Simulation summary

The etch step SF6(g) → 3 F (each on 1 Ir) + SF3 (near the surface, with no covalent bond to it), where the SF3 is held as a cation (SF6 breaking its S-F bond) on clean Ir(111) slab (lateral cell area of 1.02 nm²) was studied in r²SCAN+rVV10 (remark: not checked against measurements), where its pre-reaction adsorption energy, negative for a bound state equals -0.31 eV and its ΔE_rxn (separated reactants → product) equals -1.42 eV.
The reaction O-Si(nPr)(OMe)2* + H → O-Si(OMe)2* + C3H8 (ligand's removal by a hydrogen atom; following O-H* + Si(nPr)(OMe)3 → O-Si(nPr)(OMe)2* + MeOH; the grafted Si is bonded to one O of the surface) on α-cristobalite SiO2(101) with 4.9 single silanols per nm² (1.63 nm² cell) was studied in RPBE//r²SCAN+rVV10 (remark: not checked against measurements), where its adsorption energy prior to reaction, negative for binding equals 0.04 eV, its reaction energy after desorption of the gaseous product, relative to the separated reactants equals -1.14 eV, its energy of the adsorbed products relative to the separated reactants, before desorption equals -0.87 eV and its energy cost of desorbing the gaseous product from the surface equals -0.28 eV.